DFT results

crystal; system; functional; remark; ΔEB(O 1s, initial state) with respect to the pristine-film O average [eV]; initial-state ΔBE(O 1s) vs. the same atom without the defect [eV]
amorphous indium gallium zinc oxide with an atomic ratio of In:Ga:Zn = 1:3:2; "O atom (bonded to 1 In, 1 Ga and 2 Zn; 3.72 Å from the defect) at interstitial H (charge -1; as a hydroxyl; nearest metals Zn at 2.6 Å, Zn at 2.7 Å, Ga at 2.7 Å, In at 2.8 Å and Ga at 2.9 Å)"; r2SCAN; "not checked against measurements; a learned potential made the glass; metals trap two of the electrons, and in HSE06 such forms are almost never as stable as charge +1; without the cell's charged background, about 0.2 eV higher per unit of positive charge; with the core hole its sign may differ"; 0.16; 0.03
amorphous-phase Ga₂O₃; "O atom (bonded to 3 Ga; 2.73 Å from the defect) at an O vacancy holding one H (charge -1; as H on metal; the missing O was bonded to 3 Ga; nearest metals Ga at 2.0 Å, Ga at 2.0 Å, Ga at 2.6 Å, Ga at 2.7 Å and Ga at 3.0 Å)"; r2SCAN; "not checked against measurements; a learned potential made the glass; metals trap two of the electrons; without the cell's charged background, about 0.2 eV higher per unit of positive charge; with the core hole its sign may differ"; -0.16; -0.44
amorphous indium gallium zinc oxide with an atomic ratio of In:Ga:Zn = 2:1:3; "O atom (bonded to 3 In and 1 Zn; 1.61 Å from the defect) at interstitial H (charge -1; as a hydroxyl; nearest metals In at 2.3 Å, In at 2.5 Å, Zn at 2.5 Å, Zn at 2.6 Å and Zn at 2.7 Å)"; r2SCAN; "not checked against measurements; a learned potential made the glass; metals trap two of the electrons, and in HSE06 such forms are almost never as stable as charge +1; without the cell's charged background, about 0.2 eV higher per unit of positive charge; with the core hole its sign may differ"; 0.02; -0.14
amorphous In-Ga oxide (In:Ga = 1:1); "O atom (bonded to 1 In and 3 Ga; 3.93 Å from the defect) at interstitial H (charge +1; as a hydroxyl; nearest metals Ga at 2.5 Å, In at 2.6 Å, Ga at 2.6 Å, Ga at 2.7 Å and In at 2.8 Å)"; r2SCAN; "not checked against measurements; a learned potential made the glass; includes a lasting rearrangement of the glass; without the cell's charged background, about 0.2 eV higher per unit of positive charge; with the core hole its sign may differ"; -0.30; 0.14
amorphous In-Zn-O with In:Zn = 2:1; "O atom (bonded to 3 In; 2.82 Å from the defect) at an O vacancy (charge +2; the missing O was bonded to 3 In and 1 Zn; nearest metals In at 2.3 Å, Zn at 2.4 Å, In at 2.7 Å, In at 2.8 Å and In at 3.0 Å)"; r2SCAN; "not checked against measurements; a learned potential made the glass; includes a lasting rearrangement of the glass; without the cell's charged background, about 0.2 eV higher per unit of positive charge; with the core hole its sign may differ"; -0.04; 0.07
amorphous indium gallium zinc oxide with an atomic ratio of In:Ga:Zn = 1:1:2; "O atom (bonded to 2 In and 2 Zn; 3.03 Å from the defect) at an O vacancy (charge +2; the missing O was bonded to 2 In and 2 Zn; nearest metals Zn at 1.8 Å, In at 2.3 Å, In at 2.3 Å, Zn at 2.8 Å and Ga at 3.3 Å)"; r2SCAN; "not checked against measurements; a learned potential made the glass; without the cell's charged background, about 0.2 eV higher per unit of positive charge; with the core hole its sign may differ"; 0.12; 0.05
amorphous-phase In₂O₃; "O atom (bonded to 4 In; 3.10 Å from the defect) at an O vacancy with one H 2.5 Å away (charge -1; as H on metal; the missing O was bonded to 3 In; the metals nearest to the vacant site are In at 1.7 Å, In at 2.0 Å, In at 2.5 Å, In at 3.3 Å and In at 4.0 Å)"; r2SCAN; "not checked against measurements; a learned potential made the glass; it may ionize in a larger cell; metals trap two of the electrons, and in HSE06 such forms are almost never as stable as charge +1; without the cell's charged background, about 0.2 eV higher per unit of positive charge; with the core hole its sign may differ"; 0.37; 0.10
amorphous In-Ga oxide (In:Ga = 2:1); "O atom (neighbours In at 2.09 Å (which has 4 O), In at 2.11 Å (6 O), In at 2.29 Å (5 O), In at 2.49 Å (7 O); 2.86 Å from the defect) at an O vacancy holding two H (charge 0; as two H on metals; the missing O was bonded to 2 In and 2 Ga; nearest metals In at 1.9 Å, Ga at 2.1 Å, In at 2.1 Å, Ga at 2.9 Å and Ga at 3.4 Å)"; r2SCAN; "not checked against measurements; a learned potential made the glass; includes a lasting rearrangement of the glass; with the core hole its sign may differ"; -0.62; -0.39
amorphous In-Ga-Zn oxide (In:Ga:Zn = 1:2:1); "O atom (bonded to 3 Ga; 2.92 Å from the defect) at an O vacancy holding one H (charge +1; as H on metal; the missing O was bonded to 1 In and 2 Ga; nearest metals Ga at 1.9 Å, In at 2.1 Å, Ga at 2.4 Å, Zn at 2.8 Å and In at 3.6 Å)"; r2SCAN; "not checked against measurements; a learned potential made the glass; without the cell's charged background, about 0.2 eV higher per unit of positive charge; with the core hole its sign may differ"; 0.12; 0.03
amorphous Ga-Zn oxide (Ga:Zn = 5:1); "O atom (bonded to 3 Ga; 2.95 Å from the defect) at an O vacancy with one H 3.9 Å away (charge +1; as H on metal; the missing O was bonded to 3 Ga; the metals nearest to the vacant site are Ga at 1.8 Å, Ga at 2.1 Å, Ga at 2.4 Å, Ga at 2.9 Å and Ga at 3.2 Å)"; r2SCAN; "not checked against measurements; a learned potential made the glass; without the cell's charged background, about 0.2 eV higher per unit of positive charge; with the core hole its sign may differ"; 0.51; -0.08
amorphous In-Zn oxide (In:Zn = 1:2); "O atom (bonded to 1 In and 3 Zn; 2.96 Å from the defect) at an O vacancy (charge 0; the missing O was bonded to 2 In and 2 Zn; nearest metals In at 1.8 Å, Zn at 1.8 Å, Zn at 2.5 Å, In at 2.7 Å and Zn at 3.1 Å)"; r2SCAN; "not checked against measurements; a learned potential made the glass; with the core hole its sign may differ"; 0.11; 0.28
amorphous Ga-Zn-O with Ga:Zn = 1:5; "O atom (bonded to 4 Zn; 3.26 Å from the defect) at an O vacancy holding one H (charge +1; as H on metal; the missing O was bonded to 5 Zn; nearest metals Zn at 1.9 Å, Zn at 2.3 Å, Zn at 2.3 Å, Zn at 2.4 Å and Zn at 2.7 Å)"; r2SCAN; "not checked against measurements; a learned potential made the glass; without the cell's charged background, about 0.2 eV higher per unit of positive charge; with the core hole its sign may differ"; 0.03; -0.07
amorphous In-Ga-Zn oxide (In:Ga:Zn = 5:1:3); "O atom (bonded to 1 Ga and 2 Zn; 2.57 Å from the defect) at an O vacancy holding two H (charge 0; as two H on metals; the missing O was bonded to 2 In and 2 Zn; nearest metals In at 2.1 Å, Zn at 2.3 Å, In at 2.4 Å, Zn at 2.6 Å and Zn at 3.7 Å)"; r2SCAN; "not checked against measurements; a learned potential made the glass; with the core hole its sign may differ"; 0.00; -0.45
amorphous In-Ga oxide (In:Ga = 1:2); "O atom (bonded to 1 In and 2 Ga; 2.84 Å from the defect) at an O vacancy (charge +2; the missing O was bonded to 3 Ga; nearest metals Ga at 1.9 Å, Ga at 2.2 Å, Ga at 2.6 Å, In at 2.8 Å and Ga at 3.1 Å)"; r2SCAN; "not checked against measurements; a learned potential made the glass; includes a lasting rearrangement of the glass; without the cell's charged background, about 0.2 eV higher per unit of positive charge; with the core hole its sign may differ"; -0.58; -0.51
amorphous Ga-Zn-O with Ga:Zn = 1:1; "O atom (bonded to 1 Ga and 2 Zn; 3.47 Å from the defect) at an O vacancy (charge 0; the missing O was bonded to 4 Zn; nearest metals Zn at 1.8 Å, Zn at 1.8 Å, Zn at 1.9 Å, Zn at 3.0 Å and Ga at 3.3 Å)"; r2SCAN; "not checked against measurements; a learned potential made the glass; with the core hole its sign may differ"; -0.42; -0.02
amorphous indium gallium zinc oxide with an atomic ratio of In:Ga:Zn = 3:2:1; "O atom (bonded to 1 In and 2 Ga; to 3 In and 1 Ga without the defect; 2.72 Å from the defect) at an O vacancy holding one H (charge -1; as H on metal; the missing O was bonded to 2 In and 2 Ga; nearest metals Ga at 1.6 Å, Ga at 1.7 Å, In at 2.5 Å, In at 2.9 Å and In at 3.5 Å)"; r2SCAN; "not checked against measurements; a learned potential made the glass; metals trap two of the electrons, and in HSE06 such forms are almost never as stable as charge +1; includes a lasting rearrangement of the glass; without the cell's charged background, about 0.2 eV higher per unit of positive charge; with the core hole its sign may differ"; 0.03; 0.23